Computed values

Formula; Space group; Case; Functional; Remark; Result
FePt₄Pd (110) surface; No. 123; film 3.9 angstroms in thickness; PBEsol; -; total magnetic moment per atom 0.66 Bohr magnetons per atom
Ta₃Pd (010) surface; No. 65; film 11.0 angstroms in thickness; HSE06; -; DOS within ~0.2 eV of E_F 0.732 states/eV per atom
Ti₂Mo₃Si₃; No. 72; -; MACE-MPA-0 (machine-learned potential); -; "G_Hill 106.2 GPa; E_VRH 275.0 GPa; Poisson's ratio ν_H in the Hill approximation 0.295; longitudinal wave velocity of the polycrystalline aggregate 7.404 km s⁻¹; v_t (polycrystal) 3.992 km s⁻¹; Debye temperature (elastic) 543.1 K"
VTeI; No. 11; 2D sheet, 1 layer thick; r2SCAN+D3(BJ); -; formation enthalpy -0.66 eV atom⁻¹
Ta₄PdIr₁₁; No. 40; widely separated impurity pair; HSE12s; doubtful: it includes the strain energy of another functional's geometry; defect–defect interaction energy (negative if attractive) 0.004 eV
ScHfAg4; P4/mmm; neutral Ag-on-Sc antisite, 24-atom cell; LDA; -; DOS within ~0.4 eV of E_F 0.514 states/eV per atom
MgCu₂Zn₃O₆; No. 157; -; r2SCAN+D3(BJ); -; volume per atom 11.6 A^3/atom
TaNbW6; Imm2; (010) surface, 6.7 Å film; r2SCAN; -; DOS within ~0.2 eV of E_F 0.888 states/eV per atom
Pt4Cu5; I4/mmm; (100) surface, 11.8 Å film; r2SCAN; -; "⟨d_NN⟩ 2.539 Å; height difference between the highest and lowest nuclei in the film 10.50 Å; smallest interatomic separation 2.464 Å"
WMo₃STe₇; No. 8; v_{Te}× center (site 1 of 7), 24-atom supercell, referenced to the pure elements; GAM; doubtful: it includes the strain energy of another functional's geometry; ΔE_f 1.89 eV
TiPt2Zn2; C2/m; -; r2SCAN+SOC; -; DOS within ~0.2 eV of E_F 0.488 states/eV per atom
Y2Ir3Zn; R-3m; neutral Ir vacancy, 24-atom cell, from the pure elements; LDA; doubtful: it includes the strain energy of another functional's geometry; ΔE_f 2.35 eV
Nb2Ru3Al; P4/mmm; (110) surface, 8.8 Å film; HSE06; -; computed E_gap 0.00 eV
CaSn2; R-3m; In substituting for Sn (6-fold site), 1 in 16; PBEsol; -; DOS within ~0.4 eV of E_F 0.153 states/eV per atom
SrAuP (112̄0) surface; No. 187; film 4.3 angstroms in thickness; MACE-MPA-0 (machine-learned potential); -; surface energy 0.76 J/m2
rock-salt cadmium oxide; -; -; r2SCAN; -; "G_Hill 53.66 GPa; E_VRH 143.8 GPa; elastic tensor component C11 226.0 GPa; elastic tensor component C12 111.4 GPa; elastic tensor component C44 51.36 GPa; Poisson's ratio ν_H in the Hill approximation 0.340"